[ωB97M(2) with measured sublimation enthalpies] MoO2F2 (g) + 3 CH3OH (g) = Mo (s) + 3 HCHO (g) + 2 H2O (g) + 2 HF (g) (remark: the same calculation in ωB97M-V missed its lab check): reaction enthalpy at 298 K = 2.63 eV